PBEsol run on CaCuGa2Pt in I-4m2, (100) slab, 8.2 Å thick layer finished: work function = 3.71 eV
MS-PBEl run on IrRu5Ti6 in Immm, (001) slab, 19.4 Å thick layer finished: work function = 4.40 eV
HSE06 run on Au3Ge2 in P-1, (100) slab, 4.9 Å thick layer finished: work function = 4.90 eV
HSE06 run on Ba3LaMg4 in P4/mmm, (110) slab, 5.9 Å thick layer finished: work function = 2.66 eV
PBEsol run on AgPt4 in I4/m, (110) slab, 13.3 Å thick layer finished: work function = 5.39 eV
r2SCAN run on L21 Pd2SnTm, (110) slab, 4.7 Å thick layer (remark: doubtful: the cell isn't fully relaxed) finished: work function = 3.12 eV
rVV10 run on UMoC2 in Pnma, (001) surface, 5.5 Å film finished: work function = 4.93 eV
WC run on AlAuTa2 in P4mm, (110) slab, 4.0 Å thick layer finished: work function = 4.30 eV
PBEsol run on InPdTi, (10-10)-cut slab, approx. thickness 8 Å, Mg instead of the outermost In finished: work function = 3.95 eV
HSE03 run on 2H-gold, (11-20) slab, 7.1 Å thick layer (remark: doubtful) finished: work function = 4.93 eV; vs experiment: Au (Fm-3m): work function 5.1 eV (approximate)
HISS run on Cr7Mo6 in R-3m, (10-11) slab, 8.2 Å thick layer finished: work function = 4.34 eV
r2SCAN run on Mo4Nb4W3 in C2/m, (110) slab, 13.3 Å thick layer finished: work function = 4.26 eV
PBEsol run on Mo2VO6 in P42/mnm, (001) surface, 8.3 Å film finished: work function = 3.97 eV
BEEF-vdW run on Pt3Zn2 in R-3m, (0001) surface, 10.6 Å film finished: work function = 5.30 eV
r2SCAN run on CrSe8V3 in R-3m, two-dimensional structure, thickness 1 layer finished: work function = 5.54 eV
PBEsol run on Y2RhSn in P21/m, (010) surface, 3.9 Å film finished: work function = 3.65 eV